Task: estimate the r2SCAN meta-GGA result for EuPdAl4Si2 (P4/mmm).
Answer: field gradient Vzz (Si) 0.74 ×10²¹ V/m² and field gradient's asymmetry (Si) 0.00

Task: estimate the r2SCAN meta-GGA result for MgAu5Ge (P4/mmm).
Answer: reflectance (450 nm) 63 %, reflectance (550 nm) 75 %, reflectance (633 nm) 80 % and reflectance (650 nm) 81 %

Task: estimate the r2SCAN meta-GGA result for Mg8Ag2Al (Imm2).
Answer: mean Bader charge (Mg) 1.35 e, mean Bader charge (Ag) -3.64 e and mean Bader charge (Al) -3.51 e

Q: What does r2SCAN meta-GGA give for CoRhPd (I4mm)?
A: The volume is 13.5 Å³/atom.

Q: What does r2SCAN meta-GGA give for VRhAu (Cmcm)?
A: The plasma frequency is 4.57 eV, the rms Fermi velocity is 4.52 ×10⁵ m/s, the resistivity times mean free path is 11.3 ×10⁻¹⁶ Ω m², the lowest plasma frequency is 3.06 eV, the highest plasma frequency is 5.76 eV and the resistivity times mean free path along best axis is 6.76 ×10⁻¹⁶ Ω m².

Task: estimate the r2SCAN meta-GGA result for Ag4Cl3F (Pmmn).
Answer: field gradient Vzz (F) -3.43 ×10²¹ V/m² and field gradient's asymmetry (F) 0.67

Task: estimate the r2SCAN meta-GGA result for Ag2Au5Al3 (C2/c).
Answer: field gradient Vzz (Ag) 3.52 ×10²¹ V/m² and field gradient's asymmetry (Ag) 0.69

Q: What does r²SCAN+U give for Li3Ca2MoO6 (C2/m)?
A: The formation energy is -2.52 eV/atom.